{"compound": "a-Ta₂O₅ (4.7 OH/nm²)", "system": "etch step *Ta + *OH + HI(g) → *Ta-I + H2O(g) (HI turning OH into H2O), at a site with one Ta that starts bonded to O at 1.86, O at 1.90, O at 1.93, O at 1.97, O at 2.16 and O at 2.17 Å, 1.27 nm² cell", "method": "r²SCAN+rVV10", "remark": "one patch of a glass that a learned potential made; the saddle covers only a later part of the step; the surface is metastable, as it has a lower form", "Ta-I distance at the transition state (a bond that the reaction forms) [Å]": 3.45, "O-H distance at the transition state (a bond that the reaction forms) [Å]": 0.98, "iodine–hydrogen separation in the transition state for the bond that breaks [Å]": 2.40, "oxygen–tantalum separation in the transition state for the bond that breaks [Å]": 2.26}